Computed values

According to r²SCAN with HSE06 band edges, NiZn on diamond(001) (remark: this method failed its lab check) has an n-type SBH of 4.49 eV and a p-type SBH of 0.81 eV. At the r²SCAN with HSE06 band edges level, NbRh/Ge(110) (remark: this method failed its lab check) shows an n-type SBH of 0.54 eV and a p-type SBH of 0.11 eV. According to r²SCAN+rVV10 with HSE06 band edges, Rh(111) on ZrO2(210) (polar orthorhombic hafnia structure) has an n-type SBH of 2.53 eV. At the r2SCAN level, oxygen interstitial at the interface between type-A CoSi2(111) and Si(111) (1.95×10¹⁴ per cm²) (remark: a lone dopant may differ; an idealized interface; this method failed its lab check) shows an n-type Schottky barrier height of 0.17 eV and a p-type SBH of 0.60 eV. At the r²SCAN+rVV10 with HSE06 band edges level, TlInTe2(110) covered by PtSi(100) (remark: this method failed a lab check: a barrier's change between two metals on one substrate) shows an n-type SBH of 0.55 eV and a p-type SBH of 0.37 eV. According to r²SCAN+rVV10 with HSE06 band edges, the VTe2/monolayer PdS2 contact (remark: this method failed a lab check: a barrier's change between two contacts, against spectra) has an n-type SBH of 0.89 eV and a p-type SBH of 1.347 eV. At the r²SCAN+rVV10 with HSE06 band edges level, BAs(110) covered by Ni3Sn4(001) (remark: this method failed a lab check: a barrier's change between two metals on one substrate) shows an n-type SBH of 1.36 eV and a p-type SBH of 0.39 eV. According to r²SCAN with HSE06 band edges, Hf5Si3/Si(110), with Ge segregated at the interface (remark: this method failed its lab check) has an n-type SBH of 0.43 eV and a p-type SBH of 0.69 eV. According to r²SCAN+rVV10 with HSE06 band edges, baddeleyite-structured HfO2(111) covered by Cr(110) has an n-type SBH of 1.38 eV. At the r²SCAN with HSE06 band edges level, YGa2/InGaP2(001) (remark: this method failed its lab check) shows an n-type SBH of 0.74 eV and a p-type SBH of 0.99 eV. At the r²SCAN+rVV10 with HSE06 band edges level, Cu3NbSe4(110) covered by CoSi2(111) (remark: this method failed a lab check: a barrier's change between two metals on one substrate) shows an n-type SBH of 0.83 eV and a p-type SBH of 1.32 eV. According to r²SCAN+rVV10 with HSE06 band edges, rhombohedral MoS2(0001) covered by Ta3AlC2(0001) (remark: this method failed a lab check: a barrier's change between two metals on one substrate) has an n-type SBH of 0.51 eV and a p-type SBH of 0.90 eV. At the r²SCAN+rVV10 with HSE06 band edges level, Cu2HgSiTe4(110) covered by MoP(10-11) (remark: this method failed a lab check: a barrier's change between two metals on one substrate) shows an n-type SBH of 0.33 eV and a p-type SBH of 0.37 eV. According to r²SCAN with HSE06 band edges, Sc5Si3/F-terminated diamond(111) (remark: this method failed its lab check) has an n-type SBH of 0.35 eV and a p-type SBH of 4.95 eV. At the HSE06 level, W in place of Ti at the interface of TiC(111) on 4H-SiC(000-1) (3.05×10¹⁴ per cm²) (remark: the cell has a built-in field; an idealized interface; the same calculation in r2SCAN failed its lab check on Si and Ge) shows an n-type Schottky barrier height of 0.59 eV and a p-type SBH of 2.55 eV. According to r²SCAN with HSE06 band edges, Ti3Rh5/AlGaN2(0001) (remark: this method failed its lab check) has an n-type SBH of 1.76 eV and a p-type SBH of 2.42 eV. According to r²SCAN+rVV10 with HSE06 band edges, the Td-WTe2/monolayer HfS2 contact (remark: this method failed a lab check: a barrier's change between two contacts, against spectra) has an n-type SBH of 0.257 eV and a p-type SBH of 1.796 eV. According to r²SCAN+rVV10 with HSE06 band edges, monolayer SnO on Sn(100) (remark: this method failed a lab check: a barrier's change between two contacts, against spectra) has an n-type SBH of 1.749 eV and a p-type SBH of 2.24 eV. According to r²SCAN with HSE06 band edges, AuCu on Ge(110) (remark: this method failed its lab check) has an n-type SBH of 0.56 eV and a p-type SBH of 0.09 eV. At the r²SCAN+rVV10 with HSE06 band edges level, SrCaSi(001) covered by Co2MnSi(211) (remark: this method failed a lab check: a barrier's change between two metals on one substrate) shows an n-type SBH of 0.51 eV and a p-type SBH of 0.33 eV. According to r²SCAN with HSE06 band edges, Ta2B/InAlP2(110) (remark: this method failed its lab check) has an n-type SBH of 0.71 eV and a p-type SBH of 1.52 eV. According to r²SCAN with HSE06 band edges, LaPt2/SiGe(100) (remark: this method failed its lab check) has an n-type SBH of 0.55 eV and a p-type SBH of 0.48 eV. At the r²SCAN+rVV10 with HSE06 band edges level, HfSiO4(100) covered by Co2AlSi2(0001) (remark: this method failed a lab check: a barrier's change between two metals on one substrate) shows an n-type SBH of 2.28 eV and a p-type SBH of 5.01 eV. At the r2SCAN level, Zn_Ga at the Pt(311)/GaN(10-10) interface (2.02×10¹⁴ per cm²) (remark: an idealized interface; this method failed its lab check on Si and Ge) shows an n-type Schottky barrier height of 1.66 eV and a p-type SBH of 0.70 eV. According to r²SCAN+rVV10 with HSE06 band edges, Pnma IrGe(011) on P3221 SiO2(10-10) (remark: this method failed a lab check: a barrier's change between two metals on one substrate) has an n-type SBH of 4.39 eV and a p-type SBH of 3.47 eV. At the r²SCAN+rVV10 with HSE06 band edges level, diamond-structured C(110) covered by TiN(001) shows an n-type SBH of 4.20 eV. According to r²SCAN with HSE06 band edges, ZrSi2 on ZnSe(110) (remark: this method failed a lab check: a barrier's change between two contacts on one III–V crystal; this method failed a lab check: a barrier's change between two nitrides or other such compounds on Si or Ge) has an n-type SBH of 0.75 eV and a p-type SBH of 1.54 eV. At the r²SCAN+rVV10 with HSE06 band edges level, Sc2O3(110) covered by Cu(001) shows an n-type SBH of 2.20 eV. At the r²SCAN+rVV10 with HSE06 band edges level, I4/mmm WSi2(101) on F-43m ZrCoBi(110) (remark: this method failed a lab check: a barrier's change between two metals on one substrate) shows an n-type SBH of 0.69 eV and a p-type SBH of 0.60 eV. At the r²SCAN+rVV10 with HSE06 band edges level, P4/mmm TiAlN2(001) [rock salt (100)] on Imm2 SrSi6N8(100) (remark: this method failed a lab check: a barrier's change between two metals on one substrate) shows an n-type SBH of 1.80 eV and a p-type SBH of 2.64 eV. According to r²SCAN with hybrid band edges, the HfSrO3/GaN interface (remark: a learned potential made the glass; this method failed a lab check: barrier for electrons) has a CBO (HfSrO3 minus GaN) of 1.706 eV. At the HSE06 level, Si(001)/TiSi(101) heterointerface with P atoms occupying Si sites (1.69×10¹⁴ per cm²) (remark: an idealized interface; the same calculation in r2SCAN failed its lab check) shows an n-type Schottky barrier height of 0.57 eV and a p-type SBH of 0.59 eV.